Computed values

r2SCAN+rVV10 predicts that MnDyKSe₃ in No. 63 has a minimum Mn–Se interatomic distance of 2.47 Å, a minimum Dy–Se interatomic distance of 2.86 Å and a minimum K–Se interatomic distance of 3.31 Å. DFT-r2SCAN predicts that Cr2Ru2N in R-3m has a resistivity–mean free path product along the worst axis of 41.6 ×10⁻¹⁶ Ω m².